Calculated properties

Crystal	Space group	System	Functional	EA [eV]
WMoTe<sub>4</sub>	Cmm2	2D form, 1-layer-thick film	HSE06	3.62